Simulation summary

[r2SCAN meta-GGA] monoclinic Ba3Ga2Si2 in C2/m, point defect In_Si, substitution level 1/10: a = 6.665 Å, unit-cell parameter b = 19.93 Å, c lattice constant = 4.306 Å, average bond length at the dopant site (2 nearest neighbors) = 2.709 Å, relative change in volume per atom = 1.933 %
[r2SCAN meta-GGA] tetragonal Ag3Cu in P4/nmm, point defect Au_Ag (site 3 of 3), substitution level 1/24: a = 2.897 Å, c lattice constant = 15.11 Å, average bond length at the dopant site (13 nearest neighbors) = 2.846 Å, relative change in volume per atom = 0.087 %
[r2SCAN meta-GGA] orthorhombic ZrNiInSe3 in Cmcm: a = 3.715 Å, unit-cell parameter b = 14.40 Å, c lattice constant = 10.00 Å
[r2SCAN meta-GGA] tetragonal MgAs2 in I4_122, point defect Li_Mg, substitution level 1/16: a = 7.943 Å, c lattice constant = 4.601 Å, average bond length at the dopant site (4 nearest neighbors) = 2.658 Å, relative change in volume per atom = -0.066 %
[r2SCAN meta-GGA] tetragonal Sc2Cu4Ga3Al in P-4m2: a = 3.900 Å, c lattice constant = 10.31 Å
[r2SCAN meta-GGA] tetragonal Pd5AuCu2 in I4/mmm, point defect Cd_Cu, Cd doping level: 12.5%: a = 5.484 Å, c lattice constant = 7.813 Å, average bond length at the dopant site (12 nearest neighbors) = 2.797 Å, relative change in volume per atom = 1.484 %
[r2SCAN meta-GGA] InAlO2 in R-3m, Si substituting for Al, 1 in 7: a = 2.886 Å, c lattice constant = 19.75 Å, average bond length at the dopant site (6 nearest neighbors) = 1.828 Å, relative change in volume per atom = 1.316 %
[DFT (PBEsol)] rhombohedral CaLa2Ir in R3m: a = 4.157 Å, c lattice constant = 28.53 Å
[r2SCAN+D3(BJ)] trigonal In2Ga2SSe3 in P3m1: a = 3.845 Å, c lattice constant = 16.39 Å
[r2SCAN meta-GGA] Ta3Nb2N5 in P-6m2: a = 2.943 Å, c lattice constant = 14.41 Å
[r2SCAN meta-GGA] tetragonal Nb3B2 in P4/mbm, point defect Mg_Nb (12-fold site), substitution level 1/18: a = 6.196 Å, c lattice constant = 3.300 Å, average bond length at the dopant site (12 nearest neighbors) = 2.741 Å, relative change in volume per atom = -0.134 %
[r2SCAN meta-GGA] monoclinic Ti3MoC3N in Cm: a = 5.271 Å, unit-cell parameter b = 3.044 Å, c lattice constant = 10.12 Å, crystal density = 6.013 g/cm³, nearest-neighbor distance averaged over all atoms = 2.142 Å, average distance d_avg from Mo to the 6 nearest atoms = 2.171 Å
[r2SCAN meta-GGA] triclinic In2Ga2Al3Sb7 in P1: a = 4.433 Å, unit-cell parameter b = 7.671 Å, c lattice constant = 13.31 Å
[r2SCAN meta-GGA] hexagonal ZrTa4C3 in P6_3/mmc, point defect Ge_C (site 1 of 2), Ge doping level: 16.7%: a = 3.136 Å, c lattice constant = 27.16 Å, average bond length at the dopant site (6 nearest neighbors) = 2.790 Å, relative change in volume per atom = 5.526 %
[r2SCAN meta-GGA] trigonal ordered Sn0.4375Ge0.4375Si0.125 in P3m1, point defect Pb_Ge (site 3 of 7), substitution level 1/21: a = 4.283 Å, c lattice constant = 28.15 Å, average bond length at the dopant site (4 nearest neighbors) = 2.823 Å, relative change in volume per atom = 1.306 %
[r2SCAN meta-GGA] orthorhombic ScNbO4 in Pnc2: a = 5.114 Å, unit-cell parameter b = 4.818 Å, c lattice constant = 5.712 Å, crystal density = 4.763 g/cm³, nearest-neighbor distance averaged over all atoms = 1.939 Å, average distance d_avg from Nb to the 6 nearest atoms = 2.020 Å
[r2SCAN meta-GGA] Au2Pb in Fd-3m, Bi substituting for Pb, 12.5% Bi: a = 8.045 Å, average bond length at the dopant site (16 nearest neighbors) = 3.367 Å, relative change in volume per atom = 0.007 %
[HSE06 hybrid DFT] tetragonal Li2TlI3 in P-4m2: a = 4.385 Å, c lattice constant = 10.88 Å, crystal density = 4.753 g/cm³, nearest-neighbor distance averaged over all atoms = 2.923 Å, average distance d_avg from I to the 2 nearest atoms = 2.773 Å
[r2SCAN+D3(BJ)] 1T-TiS2 in P-3m1, point defect Ag_Ti, substitution level 1/9: a = 3.415 Å, c lattice constant = 5.690 Å, average bond length at the dopant site (6 nearest neighbors) = 2.513 Å, relative change in volume per atom = 0.532 %
[r2SCAN meta-GGA] triclinic Ga6Al2N3As5 in P1, point defect O_N (site 2 of 3), substitution level 1/6: a = 3.796 Å, unit-cell parameter b = 6.379 Å, c lattice constant = 12.17 Å, relative change in volume per atom = 2.626 %
[DFT (PBEsol)] orthorhombic CoAg2Cu2 in Fmmm: a = 3.846 Å, unit-cell parameter b = 3.848 Å, c lattice constant = 17.98 Å, crystal density = 10.03 g/cm³, nearest-neighbor distance averaged over all atoms = 2.550 Å, average distance d_avg from Ag to the 12 nearest atoms = 2.772 Å
[r2SCAN meta-GGA] trigonal Ag2Cu5Al5 in P3m1, point defect Ga_Al (site 4 of 5), Ga doping level: 20%: a = 2.782 Å, c lattice constant = 25.52 Å, average bond length at the dopant site (12 nearest neighbors) = 2.749 Å, relative change in volume per atom = 0.453 %
[r2SCAN meta-GGA] 8H-SiC in P6_3mc, point defect Nb_Si (site 2 of 4), Nb doping level: 12.5%: a = 3.106 Å, c lattice constant = 20.70 Å, average bond length at the dopant site (4 nearest neighbors) = 2.072 Å, relative change in volume per atom = 4.685 %
[r2SCAN meta-GGA] tetragonal ScMnPb in P4/nmm: a = 4.203 Å, c lattice constant = 7.445 Å, crystal density = 7.754 g/cm³, nearest-neighbor distance averaged over all atoms = 2.941 Å, average distance d_avg from Pb to the 9 nearest atoms = 2.962 Å